DFT results

Within ωB97X-D3(BJ), the HfCl4 + GeH4 → HfHCl3 + GeH3Cl TS (ligand exchange, gas phase) (singlet-state reaction) is found to have a length of the forming Ge–Cl bond of 2.35 Å and a Mayer bond order of the incipient Ge···Cl bond of 0.64.